Simulation summary

NaGaC in P4/nmm, no. 129 by r2SCAN -> magnetization M 0.00 μB per atom
Ca4Gd3At17 in P1 by r2SCAN (remark: the magnetic order is undecided) -> magnetization M 0.88 μB per atom
Ba3Ge2O7 in C2, no. 5 by r2SCAN -> magnetization M 0.00 μB per atom
Dy3B8S11Cl3 in P21/m, no. 11 by r²SCAN+rVV10 (remark: 4f moments left out) -> magnetization M 0.00 μB per atom
KNaO in C2/m, no. 12 by r2SCAN -> magnetization M 0.00 μB per atom
CaHfN2 in R-3m, no. 166 by r2SCAN -> magnetization M 0.00 μB per atom
BaZn(CO3)2 in I-42d, no. 122 by r2SCAN -> magnetization M 0.00 μB per atom
CsCr2F11 in I222 by r²SCAN+U -> magnetization M 0.00 μB per atom
Rb2PbO3 in Cmc21, no. 36 by HSE06 -> magnetization M 0.00 μB per atom
NdInSb2 in Cmcm by r²SCAN+rVV10 (remark: 4f moments left out) -> magnetization M 0.00 μB per atom
Pr2ZnO4 in Cmce, no. 64 by r2SCAN (remark: 4f moments left out) -> magnetization M 0.00 μB per atom
PbZrF6 in Cmme by r²SCAN+rVV10 -> magnetization M 0.00 μB per atom
tungsten trifluoride in Pm-3m, no. 221 by r²SCAN+U+rVV10 -> magnetization M 0.00 μB per atom
Cs2CdCl4 in Cmcm by PBE -> magnetization M 0.00 μB per atom
Li3AgGe in P63/mmc by r²SCAN+rVV10 -> magnetization M 0.00 μB per atom
PdBrCl in Pc, no. 7 by r²SCAN+rVV10 -> magnetization M 0.00 μB per atom
NaSb3O8 in I222, no. 23 by r2SCAN -> magnetization M 0.00 μB per atom
SrCa2Bi2 in P-3m1, no. 164 by r²SCANh -> magnetization M 0.00 μB per atom
Co2H in Pnnm, no. 58 by PBE -> magnetization M 0.99 μB per atom
KIrGe3 in I4mm, no. 107 by r2SCAN -> magnetization M 0.00 μB per atom
Cs2PtAu2(CN)4 in P-1, no. 2 by r²SCANh -> magnetization M 0.00 μB per atom
Na5InS4 in P-421c, no. 114 by r2SCAN -> magnetization M 0.00 μB per atom
MnGa3O6 in P-1 by PBE -> magnetization M 0.40 μB per atom
K2CuXeO6 in C2/m, no. 12 by r2SCAN -> magnetization M 0.00 μB per atom